Computed values

| formula | space group | system | theory | remark | result | lab value |
|---|---|---|---|---|---|---|
| Mg8Au3Sn2 | Cmmm | (010) surface, 20.5 Å film | optB88-vdW | - | density of states within about 0.2 eV of the Fermi level 0.413 states/eV per atom | - |
| CdK₂AsH | P2₁/m | gallium-on-cadmium substitution (Ga_Cd), substitution level 1/8 | r2SCAN | - | calculated widest gap near the Fermi level 1.230 eV; calculated gap between filled and empty levels 0.000 eV | - |
| Sn₂TaS₂Se₄ | P3m1 | neutral selenium vacancy (V_Se) (site 3 of 4), 36-atom host supercell, chemical potentials taken from the elemental phases | r2SCAN | doubtful: it includes the strain energy of another functional's geometry | formation energy 1.40 eV | - |
| Mn₄YLaSi₄ | P4/mmm | rhenium-on-manganese substitution (Re_Mn), substitution level 1/12 | PBEsol | - | density of states within about 0.4 eV of the Fermi level 0.641 states/eV per atom; spin polarisation near the Fermi level -9.60 %; net spin moment of the cell 19.48 μB; largest spin moment on one atom 2.114 μB | - |
| FeRuSrO₆ | P312 | (112̄0) face, 10.1 Å thick film | r2SCAN+rVV10 | - | surface energy 0.87 J/m2 | - |
| Ni₂Rh₂AsP | P4mm | neutral rhodium antisite on the arsenic site (Rh_As), cell size N_atoms = 24 | PBEsol | - | spin polarisation near the Fermi level -5.60 %; net spin moment of the cell 2.232 μB; largest spin moment on one atom 0.732 μB | - |
| CdMgSSe | Pm | (010) face, 18.7 Å thick film | HSE06 | - | electron affinity 3.78 eV | - |
| Ga₃CuTi₃ | C2/m | neutral gallium vacancy (V_Ga) (next to 4 Ga and 7 Ti), 42-atom host supercell, chemical potentials taken from the elemental phases | HSE06 | doubtful: it includes the strain energy of another functional's geometry | formation energy 2.52 eV | - |
| CrMo₂W₂C₅ | Amm2 | oxygen-on-carbon substitution (O_C) (site 4 of 5), substitution level 1/25 | GAM | doubtful: it includes the strain energy of another functional's geometry | substitution energy -1.59 eV | - |
| Ti₂NbC₃ | P3̄m1 | neutral titanium vacancy (V_Ti), cell size N_atoms = 24 | r2SCAN+D3(BJ) | - | density of states within about 0.4 eV of the Fermi level 0.280 states/eV per atom | - |
| GaNiZr₄ | P4/mcc | - | r2SCAN | - | formation energy -0.40 eV/atom | - |
| AlIn₆P₂As₅ | Cm | neutral aluminum antisite on the phosphorus site (Al_P) (next to 4 In), cell size N_atoms = 42 | r2SCAN | doubtful: the moment doesn't fit the electron count, so bands are partly filled on this k-mesh | net spin moment of the cell 1 μB; largest spin moment on one atom 0.154 μB | - |
| CdSr₂O₃ | Immm | neutral copper in an interstitial position (Cuᵢ), cell size N_atoms = 30 | HSE06 | - | calculated widest gap near the Fermi level 2.981 eV; calculated gap between filled and empty levels 0.000 eV | - |
| CaH₂ZnSiO₅ | Cc | neutral native oxygen interstitial (Oᵢ), 40-atom host supercell, chemical potentials taken from the elemental phases | LDA | doubtful: it includes the strain energy of another functional's geometry | formation energy 0.69 eV | - |
| GaCuNiRh | F4̄3m | (110) face, 8.2 Å thick film | MACE-MPA-0 (machine-learned potential) | - | surface energy 1.49 J/m2 | - |
| Au₈Co | I4/mmm | (100) face, 17.4 Å thick film | r2SCAN+rVV10 | not the ground state | work function 5.03 eV | - |
| dinickel silicide | - | (100) slab, t ≈ 8 Å, outermost Ni atoms replaced with Pt | SCAN+rVV10 | - | density of states within about 0.2 eV of the Fermi level 0.347 states/eV per atom | - |
| Zr2NiP2 | P63/mmc | - | r2SCAN+rVV10 | - | formation energy -1.44 eV/atom | - |
| SnHfS₄ | - | phosphorus-on-sulfur substitution (P_S) (next to 1 Hf and 2 Sn) in a sheet, with 12.5% phosphorus | LDA | doubtful | electron affinity 6.15 eV | - |
| CoTi2S4 | C2/m | (100) surface, 5.5 Å film | PBEsol | - | density of states within about 0.2 eV of the Fermi level 0.834 states/eV per atom; spin polarisation near the Fermi level 61.10 %; largest spin moment on one atom 0.417 μB | - |
| spinel magnesium orthosilicate | - | - | OFR2 | - | calculated widest gap near the Fermi level 5.199 eV; calculated gap between filled and empty levels 5.199 eV | Mg2SiO4 (forsterite, Pnma): band gap 8.7 eV (300 K, normal-incidence specular reflectance) |
| Al8Si | I4/mmm | Cd substituting for Al (next to 10 Al and 2 Si), 1 in 64 | PET-OMat-S (machine-learned potential) | - | substitution energy 0.73 eV | - |
| Al₂Co₃Ti₅ | P4/mmm | - | EAM (force field) | doubtful: it relaxed to a cell whose proportions differ from the given one's by over 8% | volume 15.5 Å³/atom | - |
| GaFrP | Immm | silicon-on-phosphorus substitution (Si_P), with 25% silicon | r2SCAN+D4+SOC | - | density of states within about 0.4 eV of the Fermi level 0.300 states/eV per atom | - |